First-principles data

a shorted capacitor of wurtzite Zn0.67Mg0.33O (0001) between C-ended TaC(111) electrodes, 8 cation planes thick, ordered alloy with zigzag chains of the rarer cation, rock-salt TaC strained to fit the film, abrupt single-domain model / PBEsol on r2SCAN+rVV10 geometries (remark: the same calculation in r2SCAN+rVV10 missed its lab check; a band edge is near the Fermi level in r2SCAN+rVV10, so carriers may spill into the film; includes any change in the interface's bonding) / Φ<sub>n</sub>(P away from electrode) − Φ<sub>n</sub>(P toward electrode): -1.70 eV
(001)-oriented o-HfO<sub>2</sub> (Pca2_1) between two shorted LaNiO<sub>3</sub>(001) electrodes terminated by NiO<sub>2</sub> planes, 8 metal-cation planes, cubic perovskite LaNiO<sub>3</sub> coherently strained to the film, abrupt and single-domain, polarization relative to the cubic fluorite phase / RPBE on r2SCAN+rVV10 geometries (remark: the same calculation in r2SCAN+rVV10 missed its lab check; the electrode is strained by up to 6.6%; an electrode reconstructed; sensitive to spin; a band edge is near the Fermi level in r2SCAN+rVV10, so carriers may spill into the film; includes any change in the interface's bonding) / Φ<sub>n</sub>(P away from electrode) − Φ<sub>n</sub>(P toward electrode): 0.05 eV